crystal; symmetry; system; method; specific surface energy [J/m2]
Be2Mn2Al3Rh5Se16; P2/m; (101) surface; DFT (r2SCAN); 0.7